## BAlIn2Sb2As2 in Amm2, No. 38
DFT-PBE results
remark: doubtful: it includes the strain energy of another functional's geometry
formation energy referenced to the Amm2 phases of BAl3Sb2As2 and BIn3Sb2As2: -1.206 meV per atom